Simulation summary

According to r2SCAN, Y₈CoGa₃ (P6₃mc) has a net moment of 0.00 μB per atom.

At the r2SCAN level, CrFe₂Ni₉ (P4/mmm) shows a net moment of 1.25 μB per atom.

According to r²SCAN+rVV10, Tl₃Pa₂PuTe₆ (C2/m) has a net moment of 0.00 μB per atom.

According to r²SCAN+U, Na₄MnTeO₆ (C2) has a net moment of 0.00 μB per atom.

According to r²SCAN+U, Fe₄(PO₄)₃ (C2/c) has a net moment of 0.00 μB per atom.

At the r²SCAN+U+rVV10 level, Cu₂AlCl₆ (P1̄) shows a net moment of 0.11 μB per atom.

At the r²SCAN+rVV10 level, Na₃MnPu₂Te₆ (C2/m) shows a net moment of 1.17 μB per atom.

At the r²SCAN+U level, Cs3ThU2O9 (P3m1) shows a net moment of 0.07 μB per atom.